Simulation summary

Formula, Case, Theory, Remark, Thermodynamic threshold energy at 0 K [eV]
gas-phase reaction e + InCl2(NH3) → InCl(NH3) + Cl⁺ + 2e, -, B2GP-PLYP-D3(BJ)//ωB97X-D3(BJ), not checked against measurements, 15.08
reaction W(CO)4(OH2)(g) + e⁻ → W(CO)4⁻(g) + H2O(g), -, PBE0-D3(BJ)//ωB97X-D3(BJ), not checked against measurements, -0.90
the gas-phase dissociative ionization e⁻ + IrCp(CO)(CNMe) → IrCp(CO)⁺ + CNMe + 2 e⁻, CNMe: methyl isocyanide, PBE0-D3(BJ)//ωB97X-D3(BJ), not checked against measurements, 10.05
gas-phase dissociative electron attachment e⁻ + IrCp(SMe2) → Ir(SMe2) + Cp⁻, -, r2SCAN-D4//ωB97X-D3(BJ), not checked against measurements; a ground state's spin is unsure, 1.79
gas-phase dissociative ionization e⁻ + PtMe3(OH) → PtMe3⁺ + OH + 2 e⁻, -, ωB97M-V//ωB97X-D3(BJ), not checked against measurements, 9.64
gas-phase dissociative ionization e⁻ + ZrCp(OH)2 → Zr(OH)2⁺ + Cp + 2 e⁻, -, PBE0-D3(BJ)//ωB97X-D3(BJ), not checked against measurements, 10.64
reaction Si(NCO)2(g) + e⁻ → Si(NCO)⁻(g) + NCO(g), -, B2GP-PLYP-D3(BJ)//ωB97X-D3(BJ), not checked against measurements, 3.61
the gas-phase dissociative ionization e⁻ + LaO → La⁺ + O + 2 e⁻, -, CCSD(T)//ωB97X-D3(BJ), not checked against measurements; an atom's spin-orbit lowering may be too small, 13.59
gas-phase reaction e + ZrI3 → ZrI2 + I⁺ + 2e, -, CCSD(T)//ωB97X-D3(BJ), "not checked against measurements; includes a large, rough spin-orbit shift", 13.97
gas-phase ion-pair formation e⁻ + HfF4(NCMe) → HfF3(NCMe)⁺ + F⁻ + e⁻, NCMe: acetonitrile, B2GP-PLYP-D3(BJ)//ωB97X-D3(BJ), not checked against measurements, 9.03
gas-phase dissociative electron attachment e⁻ + AsMe → As + CH3⁻, -, r2SCAN-D4//ωB97X-D3(BJ), not checked against measurements, 2.46
electron-impact dissociative attachment of CBr3I gas forming CBr2I and Br⁻, -, PBE0-D3(BJ)//ωB97X-D3(BJ), not checked against measurements, -1.12
gas-phase dissociative ionization e⁻ + NiMe2 → NiMe⁺ + CH3 + 2 e⁻, -, CCSD(T)//ωB97X-D3(BJ), not checked against measurements; a ground state's spin is unsure, 9.92
the gas-phase dissociative ionization e⁻ + HfCl2(NMe2) → HfCl(NMe2) + Cl⁺ + 2 e⁻, -, ωB97M-V//ωB97X-D3(BJ), not checked against measurements; the spin-orbit correction may lower a closed shell slightly too much, 18.15
the gas-phase dissociative electron attachment e⁻ + ZrF4(AsH3) → ZrF3(AsH3) + F⁻, -, PBE0-D3(BJ)//ωB97X-D3(BJ), not checked against measurements, 3.33
gas-phase dissociative ionization e⁻ + WF5(SMe) → WF4(SMe) + F⁺ + 2 e⁻, -, B2GP-PLYP-D3(BJ)//ωB97X-D3(BJ), not checked against measurements, 21.58
gas-phase dissociative ionization e⁻ + SbEt2 → SbEt + C2H5⁺ + 2 e⁻, -, CCSD(T)//ωB97X-D3(BJ), not checked against measurements, 10.17
gas-phase dissociative electron attachment e⁻ + SeCl(SMe) → SeCl⁻ + SMe, -, r2SCAN-D4//ωB97X-D3(BJ), not checked against measurements, 0.12
gas-phase ion-pair formation e⁻ + In(allyl)Me2 → In(allyl)Me⁺ + CH3⁻ + e⁻, -, PBE0-D3(BJ)//ωB97X-D3(BJ), not checked against measurements, 8.50
electron-impact ion-pair formation from gas-phase SiHI giving SiI⁺ and H⁻, -, CCSD(T)//ωB97X-D3(BJ), not checked against measurements, 9.50
gas-phase dissociative electron attachment e⁻ + BH(OEt) → BH⁻ + OEt, -, B2GP-PLYP-D3(BJ)//ωB97X-D3(BJ), not checked against measurements; a structure keeps a stray imaginary mode, 5.06
gas-phase dissociative ionization e⁻ + BMe2F → BMe2⁺ + F + 2 e⁻, -, PBE0-D3(BJ)//ωB97X-D3(BJ), not checked against measurements, 13.18
the gas-phase ion-pair formation e⁻ + BMe2(OAc) → BMe(OAc)⁺ + CH3⁻ + e⁻, -, PBE0-D3(BJ)//ωB97X-D3(BJ), not checked against measurements, 9.99
gas-phase ion-pair formation e⁻ + CuCp(PF3) → CuCp⁺ + PF3⁻ + e⁻, -, ωB97M-V//ωB97X-D3(BJ), not checked against measurements, 9.60